Calculated properties

vdW-DF2 gives AgCu₅P (space group P4/mmm) a volume of 15.2 Å³ per atom. GGA-PBEsol predicts that CaNiO₂ (space group P4/mmm) has a volume of 11.1 Å³ per atom. MACE-MPA-0 (machine-learned potential) predicts that NbRu₂Ni (space group P4/mmm) has a volume of 14.1 Å³ per atom. r2SCAN+D3(BJ) predicts that Ga₂BPAs₂ (space group Imm2) (+2% biaxial strain in the (001) plane) has an electron effective mass of 0.30 electron masses. HSE predicts that SrCaO₂ (space group R3̄m) (+1% biaxial strain in the (0001) plane) has a calculated band gap of 4.92 eV. DFT-LDA gives Sc₄As₂PSe (space group P4/mmm) a density of states within about 0.2 eV of the Fermi level of 0.221 states/eV per atom. PBEsol+DMFT gives HfZrPtCo (space group F4̄3m) a largest lasting moment of a d shell in the paramagnet of 0.681 μB, a largest instantaneous moment of a d shell of 1.564 μB and a mass enhancement of the quasiparticles of 1.583. SevenNet-l3i5 (machine-learned potential) gives Al₄GeO₄ (space group Cmc2₁) a formation energy of -2.06 eV per atom.